Simulation summary

- bare amorphous HfO2, reaction RuCp2 → Ru(C5H5)* + C5H5* (RuCp2 = bis(cyclopentadienyl)ruthenium), 1.19 nm² cell: optB88-vdW//r2SCAN+rVV10 (remark: not checked against measurements; one patch of a glass that a learned potential made) energy of the adsorbed products relative to the separated reactants -0.78 eV
- clean (100)-oriented TiN surface, reaction 4 PC8H18O3* → P2C16H34O5* + PC8H19O3* + PC8H17O3* + H2O* at a full inhibitor layer of octylphosphonic acid (bound by OctPO3H2 → PC8H18O3* + ½ H2; 5.0 per nm²), 1.78 nm² cell: transition-state theory on rev-vdW-DF2//r2SCAN+rVV10 (remark: r2SCAN+rVV10 missed its lab check on layers' densities and losses; a higher saddle may lie on the way; other bonds change too; the saddle may be that of another motion; with estimated vibrations) kB T² d ln k_fwd/dT at 250 °C 1.80 eV, log10 of the forward rate coefficient in s⁻¹ at 250 °C -3.9, log10(forward TOF / s⁻¹) at 250 °C, without the back reaction -3.9